Formula, Space group, Method, Calculated least direct gap [eV], Calculated band gap with spin-orbit coupling [eV]
orthorhombic NaLaP2O7, #62, HSE06, 7.14, 7.11